First-principles data

With AM05, we obtain for Ta_Yb (3-fold site) in orthorhombic CdCu2Yb5 in Fmmm (1 out of 20) (remark: doubtful) a near-Fermi-level density of states (DOS, window half-width ≈ 0.4 eV) of 0.679 states/eV per atom.